Formula & Space group & Case & Functional & Density of states N(E) averaged over approximately EF ± 0.2 eV [states/eV per atom] \\
\hline
Al₄CuCo & R3̄m & in the unit cell of PtCuAl₄ & revTPSS & 0.505 \\